First-principles data

Calculations on the Ni_Ga defect in beta-Ga2O3 in C2/m (gallium site having 6 oxygen neighbours, mean distance 2.00 Å, excess of spin-up over spin-down worth 1 μB at charge 0 and 2 μB at charge -1) with DFT (r2SCAN) (remark: this method missed its lab check) yield an acceptor ionization energy (0/-) of 1.41 eV and a transition level ε(0/-) measured down from the CBM of 1.61 eV.